Formula; Space group; System; Functional; Average displacement of first-nearest-neighbor atoms away from the defect site [angstrom]; Largest displacement of a host atom [angstrom]
Ge3Si11C2; P1; neutral Si vacancy (site 9 of 11), 32-atom cell; r2SCAN; -0.480; 1.629
triclinic In₇GaSe₆S₂; P1; neutral vacant In site (site 4 of 7), 32-atom simulation cell; r2SCAN+D3(BJ); -0.378; 1.210
tetragonal BaAu₂GaSi; P4/nmm; neutral vacant Si site, 30-atom simulation cell; r2SCAN; 0.395; 0.460
rhombohedral NaIrS₂; R3̄m; neutral vacant Na site, 28-atom simulation cell; r2SCAN; 0.006; 0.085
triclinic PdGaF₆; P1̄; neutral vacant Ga site, 32-atom simulation cell; r2SCAN; 0.185; 0.314
trigonal Mo₂V₂S₃Te₅; P3m1; neutral vacant Te site (site 5 of 5), 36-atom simulation cell; r2SCAN+rVV10; 0.265; 1.131
HfTaSe3Te; P3m1; neutral Se vacancy (site 3 of 3), 24-atom cell; r2SCAN+D3(BJ); -0.175; 0.209
tetragonal NbFeRh₆; P4/mmm; neutral vacant Rh site (site 2 of 2), 32-atom simulation cell; r2SCAN; -0.026; 0.051
monoclinic CdI₃; C2; neutral vacant I site (site 1 of 4), 32-atom simulation cell; r2SCAN; 1.140; 1.217
Mg3AuZn8; Cm; neutral Zn-on-Mg antisite (next to 1 Au, 3 Mg and 12 Zn), 36-atom cell; r2SCAN; -0.014; 0.053
triclinic ordered Mg₀.₇₅Zn₀.₂₅Ga; P1̄; neutral vacant Zn site, 32-atom simulation cell; r2SCAN; -0.097; 0.325
Pt2Zn3Sn2; P63/mmc; neutral Pt-on-Zn antisite (9-fold site), 42-atom cell; r2SCAN; -0.021; 0.168